initially unpassivated rhodium (100) surface with nitrogen adsorbed to an areal density of 0.9 atoms/nm², removal of one surface atom as Rh(g), 1.15 nm² supercell; r²SCAN+rVV10 (remark: not checked against measurements; an upper bound; its electronic state is in doubt); ΔE<sub>removal</sub> at the most favorable site found, with any ligands drawn from the surface: 6.37 eV
surface reaction CHCCHCHCO_ads → CHCHCCH_ads + CO_ads over Pt(111); rev-vdW-DF2 (remark: not checked against measurements); reaction energy E<sub>rxn</sub>, non-interacting separate adsorbates: -0.47 eV
amorphous In-Ga oxide (In:Ga = 1:1), In atom (with a share of the trapped electrons; neighbours O at 2.07, 2.25, 2.27 and 2.30 Å; nearest metal In at 2.75 Å; 1.87 Å from the defect) at an O vacancy with one H 2.5 Å away (charge -1; as H on metal; the missing O was bonded to 3 In; the metals nearest to the vacant site are In at 1.6 Å, In at 1.9 Å, In at 2.2 Å, Ga at 3.2 Å and In at 3.5 Å); LAK on r²SCAN geometries (remark: such values missed their lab check, which had only other elements; a learned potential made the glass; metals trap two of the electrons, and in HSE06 such forms are almost never as stable as charge +1); C_Q (e²qQ/h) of ¹¹⁵In: -396 MHz; EFG tensor asymmetry: 0.50
Ge dangling bond (backed by two Si and one Ge) with N in place of the Ge near the interface of SiO2 on relaxed Si0.5Ge0.5(001), depth in Si<sub>0.5</sub>Ge<sub>0.5</sub> = 0.5 Å, relative to interface 2; DFT-r2SCAN (remark: one site in one model; one charge is only metastable; the same calculation in HSE06 missed its lab check); Fermi level position above the Si<sub>0.5</sub>Ge<sub>0.5</sub> VBM where the stable charge state changes between -1 and -2: 0.71 eV
amorphous Si<sub>2</sub>N<sub>2</sub>O with surface concentrations [NH<sub>2</sub>] = 1.7 nm⁻², [OH] = 3.4 nm⁻² and [NH] = 3.4 nm⁻², etch step (*N)(*O)2Si(OH) + H2O(g) → (*N)(*O)Si(OH)2 + *OH (H2O breaking the Si-O back bond, with a neighbouring group of the surface as the proton's relay), Si site with initial Si-O bond lengths of 1.62, 1.63 and 1.63 Å and Si-N of 1.71 Å, cleavage of the 1.63 Å bond, 1.18 nm² surface cell; transition-state theory on rev-vdW-DF2//r²SCAN+rVV10 (remark: r2SCAN+rVV10 missed its lab check on barriers; a lower path may exist; its edge-sharing tetrahedra may be unusually reactive; one patch of a glass that a learned potential made; one site of one small amorphous model; the surface is metastable, as it has a lower form); log10 reaction rate (s⁻¹ per free site, from gas, 1 Torr, 250 °C): -13.8; log10 reaction rate (s⁻¹ per free site, from gas, 1 Torr, 600 °C): -7.5; log10 of the rate constant in s⁻¹ for reaction from the adsorbed state at 25 °C: -28.7; log10 of the rate constant in s⁻¹ for reaction from the adsorbed state at 250 °C: -10.9; log10 of the rate constant in s⁻¹ for reaction from the adsorbed state at 600 °C: -1.4
individual Pt adatom on Ir(111) at +3% (tensile) in-plane biaxial strain; transition-state theory on r²SCAN+rVV10 (remark: not checked against measurements; the program warned about an electronic state); hopping rate per path in the easiest direction at 25 °C: 5.1e+06 s⁻¹; hopping rate per path in the easiest direction at 100 °C: 7e+07 s⁻¹; hopping rate per path in the easiest direction at 250 °C: 1.4e+09 s⁻¹; hopping rate per path in the easiest direction at 400 °C: 7.2e+09 s⁻¹
C-substituted InN (P63mc, In-site dopant fraction 6.25%, dopant concentration 2.0×10²¹ cm⁻³), periodic neutral doping, host r2SCAN lattice, single mirror plane at the site, without spin-orbit coupling; LAK on r²SCAN geometries (remark: not checked against measurements; the host is distorted throughout the cell); unfolded spectral weight at the Fermi level: 58 %; C-projected weight of the band at E<sub>F</sub>: 4.5 %; host band weight on the substitution site before doping (at the Fermi surface): 2.6 %
amorphous Hf<sub>2</sub>Si<sub>2</sub>O<sub>5</sub>N<sub>2</sub> with one added Ni atom, charge -1, Fermi level at the gap centre, ⟨lowest-energy site⟩ averaged over the simulation cells; r²SCAN+rVV10 on r²SCAN geometries (remark: not checked against measurements; a learned potential made the glass); solution energy relative to bulk Ni: 2.33 eV; solution energy referenced to the isolated Ni atom: -2.52 eV
zinc-blende GaSb (space group F-43m), Ga on Sb's site next to Ga on Sb's site, in its lowest form at each charge; DFT-HSE06 (remark: the pair may not be bound; a charge isn't stable at this strain; not checked against measurements); variation in defect formation energy with Fermi level at the top of the valence band, charge state -3, isotropic volume change of +1.5%: 58 meV; ΔE<sub>f</sub> at +2% biaxial strain in the (001) plane, lowest-energy defect orientation, q = -3, E<sub>F</sub> = E<sub>VBM</sub>: -388 meV
Si vacancy near the Al<sub>2</sub>O<sub>3</sub>/Si(001) interface, 0.4 Å into the Si from interface 2, the lower (001) face of Si against Al2O3, at a site bonded to 2 O + 2 Si; DFT-HSE06 (remark: one site in one model); M<sub>tot</sub> (spin) for charge state -2: 0.00 μB; minimum O-Si distance across the vacancy (q = -2): 2.99 Å
model 2 of an O vacancy with added 2 H near the a-HfO<sub>2</sub>/a-SiO<sub>2</sub> interface, 0.3 angstroms inside the HfO<sub>2</sub> (amorphous) from interface 1; DFT-HSE06 (remark: one site in one model; a lower structure may be missing; includes a wider rearrangement of the stack; its depth differs with its charge; not checked against measurements); binding energy (positive if bound) relative to 2 separate atoms of interstitial H 3.9 Å into the amorphous SiO<sub>2</sub>, Fermi level at mid-gap of amorphous HfO<sub>2</sub>: -0.14 eV
amorphous In-Ga-Zn oxide (In:Ga:Zn = 3:2:1), Ga atom (with a share of the trapped electrons; neighbours O at 1.86, 1.89 and 1.95 Å; nearest metal Zn at 2.71 Å; 1.67 Å from the defect) at an O vacancy (charge 0; the missing O was bonded to 2 In, 1 Ga and 1 Zn; nearest metals Zn at 1.5 Å, Ga at 1.7 Å, In at 2.2 Å, In at 2.7 Å and In at 3.2 Å); LAK ΔSCF on r²SCAN geometries (remark: not checked against measurements; a learned potential made the glass); Ga 2p binding energy relative to the average for gallium in the defect-free film: -0.40 eV